DFT results

cubic CaF<sub>2</sub>, N<sub>F</sub>
functional: r2SCAN with HSE06 band edges
minimum stable charge state: -2 e

ferroelectric orthorhombic HfO<sub>2</sub>, Nb<sub>Hf</sub>
functional: r2SCAN with HSE06 band edges
remark: the carriers may be the host's own; a charge may not be stable; this method missed its lab check
minimum stable charge state: -5 e

anatase (O<sub>2</sub>Ti), Ce<sub>Ti</sub>
functional: r2SCAN with HSE06 band edges
remark: a further charge may be stable; not checked against measurements
minimum stable charge state: 0.00 e

Al<sub>5</sub>O<sub>12</sub>Y<sub>3</sub> garnet, Mo<sub>i</sub>
functional: r2SCAN with HSE06 band edges
remark: a lower state may be missing; a further charge may be stable
minimum stable charge state: 0.00 e

rhombohedral FOY (No. 166), N<sub>F</sub>
functional: DD-RSH-CAM
remark: a further charge may be stable
minimum stable charge state: -2 e

4H-CSi, Co<sub>i</sub>
functional: r2SCAN with HSE06 band edges
remark: a lower state may be missing
minimum stable charge state: -1 e

monoclinic O<sub>2</sub>Zr (No. 14), Rh<sub>Zr</sub>
functional: r2SCAN with HSE06 band edges
remark: a further charge may be stable
minimum stable charge state: -3 e

zinc-blende BP, H<sub>P</sub>
functional: r2SCAN with HSE06 band edges
minimum stable charge state: -1 e

ferroelectric LiNbO<sub>3</sub> (No. 161), Cu<sub>Li</sub>
functional: r2SCAN with HSE06 band edges
remark: a further charge may be stable; this method missed its lab check
minimum stable charge state: 0.00 e

2H-S<sub>2</sub>W, Ba<sub>W</sub>
functional: DD-RSH-CAM
remark: a charge may not be stable; a further charge may be stable
minimum stable charge state: -2 e

2H-MoS<sub>2</sub> (No. 194), Ta<sub>i</sub>
functional: HSE06
remark: a lower state may be missing; a further charge may be stable; this method missed its lab check
minimum stable charge state: -1 e

wurtzite CdS (P63mc), interstitial C
functional: r2SCAN+rVV10 with HSE06 band edges
remark: a lower state may be missing
minimum stable charge state: 0.00 e

rhombohedral ordered PbZr<sub>0.5</sub>Ti<sub>0.5</sub>O<sub>3</sub> (No. 160), W<sub>i</sub>
functional: r2SCAN with HSE06 band edges
remark: a lower state may be missing; the carriers may be the host's own; a charge may not be stable
minimum stable charge state: -2 e

monoclinic As<sub>2</sub>Se<sub>3</sub> (No. 12), Si<sub>i</sub>
functional: DD-RSH-CAM
remark: a further charge may be stable; a lower state may be missing; this method missed its lab check
minimum stable charge state: 0.00 e

zinc-blende TeZn, Co<sub>i</sub>
functional: r2SCAN+rVV10 with HSE06 band edges
remark: a lower state may be missing; a further charge may be stable; a charge may not be stable
minimum stable charge state: -2 e

B-O<sub>5</sub>Ta<sub>2</sub>, As<sub>Ta</sub>
functional: DD-RSH-CAM
minimum stable charge state: -2 e

rhombohedral AlF<sub>3</sub>, C<sub>i</sub>
functional: r2SCAN with HSE06 band edges
remark: a lower state may be missing; a further charge may be stable
minimum stable charge state: -2 e

CuAu-I Ga<sub>0.5</sub>Al<sub>0.5</sub>As, Ag<sub>Ga</sub>, alloy with ordered site occupancies
functional: HSE06
minimum stable charge state: -2 e

triclinic ordered Hf<sub>0.5</sub>Zr<sub>0.5</sub>O<sub>2</sub> (No. 2), Ga<sub>Zr</sub>, alloy with ordered site occupancies
functional: DD-RSH-CAM
remark: the carriers may be the host's own; a charge may not be stable; this method missed its lab check
minimum stable charge state: -3 e

zinc-blende AlAs (No. 216), Ir<sub>Al</sub>
functional: HSE06
minimum stable charge state: -1 e

wurtzite AlN, Ba<sub>Al</sub>
functional: HSE06
remark: a further charge may be stable; not checked against measurements
minimum stable charge state: -1 e

C-type O<sub>3</sub>Y<sub>2</sub>, F<sub>O</sub>
functional: DD-RSH-CAM
remark: a lower state may be missing; the carriers may be the host's own; a charge may not be stable; a further charge may be stable; this method missed its lab check
minimum stable charge state: -1 e

cubic AlSb (No. 216), Cu<sub>i</sub>
functional: DD-RSH-CAM
remark: a lower state may be missing; the guest may have taken a host atom's site; a further charge may be stable; this method missed its lab check
minimum stable charge state: -1 e

wurtzite CdSe (P63mc), interstitial Zn
functional: r2SCAN+rVV10 with HSE06 band edges
remark: a further charge may be stable; a lower state may be missing
minimum stable charge state: 0.00 e